Ti3RuZn2 [P4/mmm, tetragonal] (+3% uniaxial strain parallel to [001]) was studied in r²SCAN+rVV10, where its DOS near E_F (about ±0.2 eV) equals 0.444 states/eV per atom.